Simulation summary

formula; case; theory; remark; result
elementary step Ir(hfac)(CO)2* → Ir(CF3C(O)CC(CF3)O)(CO)2* + H* on CO-precovered Ir(211) (7.7 CO/nm²); 1.82 nm² cell, hfac: hexafluoroacetylacetonate; r2SCAN+rVV10//rev-vdW-DF2; the same calculation in rev-vdW-DF2 missed its lab check on clean surfaces' barriers; "ETS relative to the gas-phase reactant -0.82 eV; transition-state energy relative to that on the clean surface, both referenced to the gas phase 2.63 eV"
H2O* → OH* + H* on EtCp-precovered Ru(10-15) (1.8 EtCp/nm²); 1.69 nm² cell; r2SCAN+rVV10//rev-vdW-DF2; "the same calculation in rev-vdW-DF2 missed its lab check on clean surfaces' barriers; any barrier to entering the layer is left out"; ETS relative to the gas-phase reactant -0.20 eV
reaction Ru(CO)4* → Ru(CO)3* + CO* on Al-terminated RuAl(100) precovered with 7.4 CO per nm²; 1.07 nm² cell; r2SCAN+rVV10//rev-vdW-DF2; the same calculation in rev-vdW-DF2 missed its lab check on clean surfaces' barriers; "ETS relative to the gas-phase reactant -2.66 eV; transition-state energy relative to that on the clean surface, both referenced to the gas phase 0.48 eV"
SiH3N(CH3)2* → SiH2N(CH3)2* + H* on the Ni-terminated (100) surface of δ-Ni2Si (b < a < c setting) with 5.7 CO/nm² preadsorbed; 1.05 nm² cell; optB88-vdW//rev-vdW-DF2; "the same calculation in rev-vdW-DF2 missed its lab check on clean surfaces' barriers; the layer rearranges into a higher form than its reference, and a lower one may exist"; "ETS relative to the gas-phase reactant -1.54 eV; transition-state energy relative to that on the clean surface, both referenced to the gas phase 0.44 eV"
elementary step RhF6* → RhF5* + F* on Zn-covered Rh(111) with 15.9 preadsorbed Zn atoms per nm²; 1.01 nm² cell; optB88-vdW//rev-vdW-DF2; "the same calculation in rev-vdW-DF2 missed its lab check on clean surfaces' barriers; further bonds break past the saddle"; ETS relative to the gas-phase reactant -5.28 eV
the reaction TaI5* → TaI4* + I* on Si-terminated TaSi2(10-12) precovered with 6.5 I per nm²; 1.53 nm² cell; r2SCAN+rVV10//rev-vdW-DF2; "the same calculation in rev-vdW-DF2 missed its lab check on clean surfaces' barriers; the surface itself rearranges; the search may have missed a lower arrangement of the layer; the barrier may be too low, as DFT didn't follow the whole path"; ETS relative to the gas-phase reactant 0.57 eV
the reaction HCOOH* → CHOH* + O* on Mo(321) precovered with 5.4 I per nm²; 1.11 nm² cell; r2SCAN+rVV10//rev-vdW-DF2; "the same calculation in rev-vdW-DF2 missed its lab check on clean surfaces' barriers; the layer rearranges into a higher form than its reference, and a lower one may exist; any barrier to entering the layer is left out"; ETS relative to the gas-phase reactant -0.53 eV
dissociation of adsorbed SiH2I2 into adsorbed SiH2I and I on Br-covered, Si-terminated tetragonal WSi2(112) (6.4 Br nm⁻²); 1.24 nm² cell; optB88-vdW//rev-vdW-DF2; "the same calculation in rev-vdW-DF2 missed its lab check on clean surfaces' barriers; the layer has a lower arrangement that the search missed; the surface itself rearranges; the layer rearranges into a higher form than its reference, and a lower one may exist"; ETS relative to the gas-phase reactant 1.30 eV
the reaction Ni(CH2CHCH2)(Cp)* → Ni(cyclo[CCHCHCHCH])(CH2CHCH2)* + H* on Ni/Si-terminated NiSi(111) precovered with 4.3 I per nm²; 1.16 nm² cell; optB88-vdW//rev-vdW-DF2; "the same calculation in rev-vdW-DF2 missed its lab check on clean surfaces' barriers; the barrier may be too high, as the path starts above the reactants' lowest state; the layer rearranges into a higher form than its reference, and a lower one may exist; any barrier to entering the layer is left out"; ETS relative to the gas-phase reactant -0.05 eV
bond cleavage in SiHCl3* giving SiHCl2* + Cl* on Si-terminated C54-TiSi2(111) after preadsorption of 13.2 F atoms nm⁻²; 1.36 nm² cell; RPBE//rev-vdW-DF2; "the surface itself rearranges; counts from the reactant's rearranged layer; the search may have missed a lower arrangement of the layer; may include a further rebuilding of the surface; the layer is metastable; further bonds break past the saddle"; "ETS relative to the gas-phase reactant 3.42 eV; transition-state energy relative to that on the clean surface, both referenced to the gas phase 2.21 eV"
reaction AlCpI2* → AlCpI* + I* on Al/Rh-terminated RhAl(110); -; rev-vdW-DF2; this method missed its lab check; ETS relative to the gas-phase reactant -3.04 eV
the reaction Co(iPr-amd)2* → Co(CH3CH(CH3)NC(CH3)NC(CH3)CH3)(iPr-amd)* + H* on Co/Si-terminated CoSi(100) precovered with 5.1 Cl per nm²; 1.56 nm² cell, iPr-amd: N,N'-diisopropylacetamidinate; RPBE//rev-vdW-DF2; "any barrier to entering the layer is left out; may be bound too weakly, as this method favours another spin"; ETS relative to the gas-phase reactant 2.32 eV
the reaction Cu(P(CH3)3)(Cp)* → Cu(P(CH3)3)* + (Cp)* on Al-terminated θ-CuAl2(001) precovered with 15.9 Al per nm²; 1.83 nm² cell; r2SCAN+rVV10//rev-vdW-DF2; "the same calculation in rev-vdW-DF2 missed its lab check on clean surfaces' barriers; the saddle has no imaginary mode on a rigid slab; the saddle is mainly another motion than the bond's breaking"; "ETS relative to the gas-phase reactant -1.88 eV; transition-state energy relative to that on the clean surface, both referenced to the gas phase -0.16 eV"
reaction AlI3* → AlI2* + I* on Al-terminated γ-TiAl(110) precovered with 3.7 CH3CH(CH3)O per nm²; 1.37 nm² cell; r2SCAN+rVV10//rev-vdW-DF2; "the same calculation in rev-vdW-DF2 missed its lab check on clean surfaces' barriers; the saddle has no imaginary mode on a rigid slab; the layer rearranges into a higher form than its reference, and a lower one may exist; the search may have missed a lower arrangement of the layer; the barrier may be too low, as DFT didn't follow the whole path; any barrier to entering the layer is left out; an earlier saddle may be higher; the slab's lower magnetic state isn't used"; ETS relative to the gas-phase reactant -0.72 eV
reaction Al(C2H5)3* → Al(C2H5)2* + C2H5* on Al-terminated Al3Ta(110) precovered with 7.2 CH3 per nm²; 1.4 nm² cell; RPBE//rev-vdW-DF2; "the layer has a lower arrangement that the search missed; only an estimate, as no saddle converged"; ETS relative to the gas-phase reactant 3.42 eV
reaction Si3H8* → SiH3SiH2* + SiH3* on Si-terminated NbSi2(10-12) precovered with 7.8 CH3 per nm²; 1.53 nm² cell; rev-vdW-DF2; "this method missed its lab check on clean surfaces' barriers; the saddle has no imaginary mode on a rigid slab; the surface itself rearranges; the layer rearranges into a higher form than its reference, and a lower one may exist; may include a further rebuilding of the surface; further bonds break past the saddle"; ETS relative to the gas-phase reactant 0.68 eV
reaction AlCpCl2* → AlCl2* + (Cp)* on Al-terminated NiAl(100); -; RPBE//rev-vdW-DF2; -; ETS relative to the gas-phase reactant -1.66 eV
the reaction Si2Cl6* → 2 SiCl3* on Si-terminated tetragonal MoSi2(112) precovered with 19.4 Mo per nm²; 1.24 nm² cell; RPBE//rev-vdW-DF2; "only an estimate, as no saddle converged; a reactant or product has no intact minimum"; ETS relative to the gas-phase reactant 0.08 eV